Simulation summary

Hf2N2S (P-3m1) was studied in r2SCAN, where its mean electron effective mass equals 0.45 electron masses.

Within r2SCAN, ScMg2Se3 (C2/m, no. 12) is found to have a formation energy of -1.50 eV per atom.